| Compound | System | Functional | Total net spin on oxygen atoms [electrons] | Total net spin on silicon atoms [electrons] | Total net spin on tin atoms [electrons] |
|---|---|---|---|---|---|
| low quartz (SiO2) | O–Sn complex (O_i–Sn_Si), spin-1/2 center with charge +1 and roughly C1 symmetry | r²SCAN on HSE06 geometries | 1.00 | 0.00 | 0.00 |